Calculated properties

We ran transition-state theory on rev-vdW-DF2//r2SCAN+rVV10 on the reaction C2H5S* + H2 → EtSH + H* at a full inhibitor layer of ethanethiol (bound by EtSH → C2H5S* + ½ H2; 5.9 per nm²) on clean Mo(110) (1.54 nm² supercell, gas pressure 10 Pa) (remark: r2SCAN+rVV10 missed its lab check on layers' densities and losses; a higher saddle may lie on the way; an unconfirmed saddle; the loss may only thin the layer; with estimated vibrations) and found that its log10 of the site-normalized net reaction rate in s⁻¹ at 150 °C, with competing channels neglected is -10.2, its log10 of the site-normalized net reaction rate in s⁻¹ at 250 °C, with competing channels neglected is -6.9, its log10 of the site-normalized net reaction rate in s⁻¹ at 350 °C, with competing channels neglected is -4.8 and its log10 of the site-normalized net reaction rate in s⁻¹ at 450 °C, with competing channels neglected is -3.5. When the reaction O-H* + Ru(tmm)(CO)3 → O-Ru(CO)3(tmm·H)* (Ru(tmm)(CO)3 = tricarbonyl(trimethylenemethane)ruthenium) at a full inhibitor layer of (dimethylamino)dimethyl(3,3,3-trifluoropropyl)silane (bound by SiMe2(C2H4CF3)(NMe2) + H* → SiC5H10F3* + C2H7N; 0.7 per nm²) on methyl-terminated amorphous SiO2 with residual OH (2.8 Si-CH3 and 1.4 OH per nm²), a model of SiOCH (1.45 nm² supercell, gas pressure 10 Pa) is calculated with transition-state theory on ωB97M-V//r2SCAN+rVV10 (remark: not checked against measurements; an unconfirmed saddle; includes a rearrangement of the surface; one patch of a glass that a learned potential made; the product can fall back, so it assumes a further step that takes 1 s; the slab may have a lower form; with estimated vibrations), the log10 of the site-normalized net reaction rate in s⁻¹ at 150 °C, with competing channels neglected is -20.7, the log10 of the site-normalized net reaction rate in s⁻¹ at 250 °C, with competing channels neglected is -18.5 and the log10 of the site-normalized net reaction rate in s⁻¹ at 350 °C, with competing channels neglected is -17.7. We ran transition-state theory on optB88-vdW//r2SCAN+rVV10 on the reaction Ru(cymene)(chd) → C16H21Ru* + H* (by C-H scission; Ru(cymene)(chd) = (1,3-cyclohexadiene)(p-cymene)ruthenium) at a full inhibitor layer of (dimethylamino)trimethylsilane (bound by SiMe3(NMe2) → SiC5H14N* + ½ H2; 1.9 per nm²) on clean Ru(0001) (1.57 nm² supercell, gas pressure 10 Pa) (remark: not checked against measurements; assumes that the H is carried off; the inhibitors move aside, over an unknown barrier; with estimated vibrations) and found that its log10 of the site-normalized net reaction rate in s⁻¹ at 150 °C, with competing channels neglected is -12.9, its log10 of the site-normalized net reaction rate in s⁻¹ at 250 °C, with competing channels neglected is -11.0 and its log10 of the site-normalized net reaction rate in s⁻¹ at 350 °C, with competing channels neglected is -9.6. We ran transition-state theory on optB88-vdW//r2SCAN+rVV10 on the reaction EtSH → SEt* + H* (by S-H scission, on the surface's metal atoms; EtSH = ethanethiol) on pristine TiN(100) (1.16 nm² supercell, gas pressure 10 Pa) (remark: r2SCAN+rVV10 missed its lab check on sticking probabilities; a structure isn't fully relaxed; assumes that the H is carried off) and found that its log10 of the site-normalized net reaction rate in s⁻¹ at 150 °C, with competing channels neglected is 3.7, its log10 of the site-normalized net reaction rate in s⁻¹ at 250 °C, with competing channels neglected is 3.1, its log10 of the site-normalized net reaction rate in s⁻¹ at 350 °C, with competing channels neglected is 2.8 and its log10 of the site-normalized net reaction rate in s⁻¹ at 450 °C, with competing channels neglected is 2.6. We ran transition-state theory on r2SCAN+rVV10 on the reaction [C2H2N3]* + MoCl5 → Cl* + [C2H2N3]MoCl4 at a full inhibitor layer of 1,2,4-triazole (bound by triazole + NH2* → C2H2N3* + NH3; 3.4 per nm²) on NH2/NH-terminated amorphous Si3N4 (4.3 NH2/nm², 4.3 NH/nm²) (1.16 nm² supercell, gas pressure 10 Pa) (remark: not checked against measurements; from a constrained structure, not a true saddle; its edge-sharing tetrahedra may be unusually reactive; one patch of a glass that a learned potential made; the slab has a lower form; with estimated vibrations) and found that its log10 of the site-normalized net reaction rate in s⁻¹ at 250 °C, with competing channels neglected is -11.9, its log10 of the site-normalized net reaction rate in s⁻¹ at 400 °C, with competing channels neglected is -9.7 and its log10 of the site-normalized net reaction rate in s⁻¹ at 550 °C, with competing channels neglected is -8.2. When the reaction MoF6 → MoF5* + F* at a full inhibitor layer of pyridine (bound by pyridine → C5H4N* + ½ H2; 4.7 per nm²) on bare W(110) (1.48 nm² cell, gas at 10 Pa) is calculated with transition-state theory on rev-vdW-DF2//r2SCAN+rVV10 (remark: not checked against measurements; each molecule is taken to wait as the bound ion; from a constrained structure, not a true saddle; other bonds change too; the adsorbed precursor is ionized, so this holds only at about one per cell; the inhibitors move aside, over an unknown barrier; the product can fall back, so it assumes a further step that takes 1 s; the top may be a constrained point on the way into the layer; with estimated vibrations), the log10 of the site-normalized net reaction rate in s⁻¹ at 250 °C, with competing channels neglected is -12.0, the log10 of the site-normalized net reaction rate in s⁻¹ at 400 °C, with competing channels neglected is -9.7 and the log10 of the site-normalized net reaction rate in s⁻¹ at 550 °C, with competing channels neglected is -9.4. We ran transition-state theory on ωB97M-V//r2SCAN+rVV10 on the reaction O-[C3H9Si]* + MoO2Cl2 → O-MoO2Cl* + [C3H9Si]Cl at a full inhibitor layer of chlorotrimethylsilane (bound by SiMe3Cl + H* → SiC3H9* + HCl; 2.7 per nm²), less one molecule per cell, on non-crystalline Al2O3 with 7.2 surface OH groups per square nanometer (1.11 nm² supercell, gas pressure 10 Pa) (remark: not checked against measurements; one patch of a glass that a learned potential made; the slab has a lower form; with estimated vibrations) and found that its log10 of the site-normalized net reaction rate in s⁻¹ at 250 °C, with competing channels neglected is -4.6, its log10 of the site-normalized net reaction rate in s⁻¹ at 400 °C, with competing channels neglected is -4.0 and its log10 of the site-normalized net reaction rate in s⁻¹ at 550 °C, with competing channels neglected is -3.6. When the reaction [C2H5O]* + HfCl4 → Cl* + [C2H5O]HfCl3 at a full inhibitor layer of ethanol (bound by EtOH → C2H5O* + ½ H2; 4.7 per nm²) on bare Cu(111) (1.48 nm² cell, gas at 10 Pa) is calculated with transition-state theory on r2SCAN+rVV10 (remark: not checked against measurements; a lower path may exist; from a constrained structure, not a true saddle; the top may be a constrained point on the way into the layer; with estimated vibrations), the log10 of the site-normalized net reaction rate in s⁻¹ at 150 °C, with competing channels neglected is 0.2, the log10 of the site-normalized net reaction rate in s⁻¹ at 250 °C, with competing channels neglected is 0.3 and the log10 of the site-normalized net reaction rate in s⁻¹ at 350 °C, with competing channels neglected is 0.4. We ran transition-state theory on HSE06-D3(BJ)//r2SCAN+rVV10 on the reaction O-[C5H13O2Si]* + Hf(OtBu)4 → O-Hf(OtBu)3* + [C5H13O2Si]OtBu* (Hf(OtBu)4 = tetrakis(tert-butoxo)hafnium) at a full inhibitor layer of trimethoxy(propyl)silane (bound by Si(nPr)(OMe)3 + H* → SiC5H13O2* + CH4O; 2.5 per nm²), less one molecule per cell, on non-crystalline HfO2 with 6.7 surface OH groups per square nanometer (1.19 nm² supercell, gas pressure 10 Pa) (remark: not checked against measurements; an unconfirmed saddle; crowded by its periodic images; one patch of a glass that a learned potential made; the product can fall back, so it assumes a further step that takes 1 s; with estimated vibrations) and found that its log10 of the site-normalized net reaction rate in s⁻¹ at 150 °C, with competing channels neglected is -27.6, its log10 of the site-normalized net reaction rate in s⁻¹ at 250 °C, with competing channels neglected is -26.4 and its log10 of the site-normalized net reaction rate in s⁻¹ at 350 °C, with competing channels neglected is -25.6. When the reaction AcOH → OAc* + H* (by O-H scission; AcOH = acetic acid) on native oxide of molybdenum, modeled as amorphous MoO3 with 4.1 OH per nm² (1.46 nm² supercell, gas pressure 10 Pa) is calculated with transition-state theory on HSE06-D3(BJ)//r2SCAN+rVV10 (remark: r2SCAN+rVV10 missed its lab check on sticking probabilities; a lower path may exist; one patch of a glass that a learned potential made; the product can fall back, so it assumes a further step that takes 1 s; with estimated vibrations), the log10 of the site-normalized net reaction rate in s⁻¹ at 150 °C, with competing channels neglected is -9.4, the log10 of the site-normalized net reaction rate in s⁻¹ at 250 °C, with competing channels neglected is -10.4, the log10 of the site-normalized net reaction rate in s⁻¹ at 350 °C, with competing channels neglected is -11.0 and the log10 of the site-normalized net reaction rate in s⁻¹ at 450 °C, with competing channels neglected is -11.4. We ran transition-state theory on rev-vdW-DF2//r2SCAN+rVV10 on the reaction O-H* + Ru(tmm)(CO)3 → O-Ru(CO)3(tmm·H)* (Ru(tmm)(CO)3 = tricarbonyl(trimethylenemethane)ruthenium) at a full inhibitor layer of ethanol (bound by EtOH + OH* → C2H5O* + H2O; 4.7 per nm²), less one molecule per cell, on non-crystalline Ta2O5 with 4.7 surface OH groups per square nanometer (1.27 nm² supercell, gas pressure 10 Pa) (remark: not checked against measurements; one patch of a glass that a learned potential made; the product can fall back, so it assumes a further step that takes 1 s; the slab has a lower form; with estimated vibrations) and found that its log10 of the site-normalized net reaction rate in s⁻¹ at 150 °C, with competing channels neglected is -10.1, its log10 of the site-normalized net reaction rate in s⁻¹ at 250 °C, with competing channels neglected is -9.9 and its log10 of the site-normalized net reaction rate in s⁻¹ at 350 °C, with competing channels neglected is -10.6. When the reaction O-H* + MoO2(acac)2 → O-MoO(OH)(acac)2* (MoO2(acac)2 = bis(acetylacetonato)dioxomolybdenum) on amorphous WO3 with 4.1 OH per nm² (a model of tungsten's native oxide) (1.46 nm² cell, gas at 10 Pa) is calculated with transition-state theory on HSE06-D3(BJ)//r2SCAN+rVV10 (remark: r2SCAN+rVV10 missed its lab check on sticking probabilities; a lower path may exist; one patch of a glass that a learned potential made; the product can fall back, so it assumes a further step that takes 1 s; with estimated vibrations), the log10 of the site-normalized net reaction rate in s⁻¹ at 150 °C, with competing channels neglected is -10.8, the log10 of the site-normalized net reaction rate in s⁻¹ at 250 °C, with competing channels neglected is -11.1, the log10 of the site-normalized net reaction rate in s⁻¹ at 350 °C, with competing channels neglected is -12.1 and the log10 of the site-normalized net reaction rate in s⁻¹ at 450 °C, with competing channels neglected is -12.9.